[r2SCAN on HSE06 geometries] monoclinic ZrO2 in P21/c, vacancy of O next to a vacancy of Zr, charge -1, spin 1/2, on the O site with 3 Zr at a mean 2.09 Å, about C1 symmetry, nucleus: Zr with 7 O at 2.04 to 2.28 Å, 4.55 Å from the atom with the most spin (remark: this charge is never the stable one): quadrupolar coupling constant of ⁹¹Zr = -23.6 MHz, local spin population from Voronoi analysis = 0.000 electrons
[r2SCAN+rVV10] fluorinated β-Ga2O3(010), with 2.9 terminal F and 8.7 bridging F per nm², surface F atom (bonded to Ga; level with the surface's top heavy atom; one of 4 alike) (remark: the surface is metastable, as it has a lower form): bonded F–Ga distance = 1.74 Å
[RPBE//rev-vdW-DF2] reaction MoO2Cl2(g) + 5 SiH2I2(g) → MoSi2(s) + SiCl2(g) + 2 SiO(g) + 5 H2(g) + 10 I(g) (remark: this method missed its lab check, putting depositions too far uphill): reaction energy from total electronic energies = 18.45 eV, reaction Gibbs energy at 200 °C with all gaseous species at partial pressures of 1 bar = 12.17 eV, reaction Gibbs energy at 300 °C with all gaseous species at partial pressures of 1 bar = 10.90 eV, reaction Gibbs energy at 400 °C with all gaseous species at partial pressures of 1 bar = 9.64 eV
[HSE06-D3(BJ)//r2SCAN+rVV10] am-Al2O3 with 7.2 F per nm² of surface, reaction Al(CH3)2* + F* → Al vacancy + AlF(CH3)2(g) at a top Al atom (originally bonded to 2 O and 2 F), cell area 1.11 nm² (remark: not checked against measurements; a state may be metastable; one patch of a glass that a learned potential made; the surface is metastable, as it has a lower form): desorption energy of the etching product = 2.73 eV